First-principles data

* Ra3Rh4Pb4 intermetallic (I4/mmm): GGA-PBE density 9.55 g/cm³, cohesive energy 3.76 eV/atom, states at Fermi level 1.01 per eV per atom
* bismoclite (bismuth chloride oxide): r²SCAN+D4 density 7.70 g/cm³, energy above competing phases -112 meV/atom [lab value: density = 7.72 g/cm³ (bismoclite)]
* langasite-type CTGS: r2SCAN meta-GGA density 4.63 g/cm³, energy above competing phases 4 meV/atom, cohesive energy 6.03 eV/atom [lab value: density = 4.63 g/cm³ (langasite type, single crystal, 298 K)]
* Ca2MgH6 (calcium magnesium hydride) (I4/mmm): r2SCAN meta-GGA density 1.86 g/cm³, cohesive energy 2.69 eV/atom